Computed values

| Formula | Symmetry | Case | Theory | Remark | Result |
|---|---|---|---|---|---|
| Cd3PBi | Cmme | at 2 GPa | PW91 | doubtful | density of states within about 0.2 eV of the Fermi energy 0.318 states/eV per atom |
| zirconium tin platinum selenide Zr₂SnPtSe₈ | - | 2D slab, -0.8% uniaxial strain along the shortest lattice vector | DFT (LDA) | - | E_vac − E_CBM 5.34 eV |